{"formula": "Y3Li4Ge4", "sg": "Immm", "xc": "MS-PBEl", "remark": "doubtful: it includes the strain energy of another functional's geometry", "energy of formation [eV per atom]": -0.7}
{"formula": "AlFe6Ge", "sg": "No. 187", "case": "NM calculation", "xc": "r2SCAN", "volume [Å³ per atom]": 11}
{"formula": "pyrite-type CoPS", "xc": "PET-OMAD-S (machine-learned potential)", "shear modulus (Hill average) [GPa]": 113.7, "Young's modulus (Hill average) [GPa]": 275.8, "elastic constant C11 [GPa]": 360.8, "elastic constant C12 [GPa]": 59.38, "elastic constant C44 [GPa]": 94.07, "Poisson's ratio (Hill average)": 0.212}
{"formula": "CaNaSbCl6", "sg": "No. 149", "xc": "BLYP", "remark": "doubtful", "hole mass (harmonic mean over directions) [m_e]": 1.792}